Simulation summary

Task: estimate the HSE06 with spin-orbit coupling result for rhombohedral AsBiSTe2 (R3m).
Answer: fraction of the CBM spin texture along a single axis (HSE06) 50 %, CB-edge spin splitting Δc from HSE06 15 meV, bandgap calculated using HSE06 with SOC 0.20 eV, VBM spin splitting (HSE06) 109 meV, coefficient of the k-linear term in the conduction-band-edge spin splitting calculated with HSE06 1.25 eV Å and overall uniaxial spin fraction at the conduction band minimum in HSE06 50 %

Task: estimate the DFT (r2SCAN) result for InSb2Se4I (C2/m).
Answer: B0 25 GPa

Q: What does DFT (PBEsol) give for tetragonal GeNb2 (I4/mmm)?
A: The theoretical band gap Eg is 0.00 eV.
In experiments on GeNb2 (phase not stated), the band gap is 0 eV (a metal, no gap).

Q: What does DFT (r2SCAN) give for tetragonal Au4Ga30PrPtY4 (P4/m)?
A: The heat of formation is -0.39 eV per atom.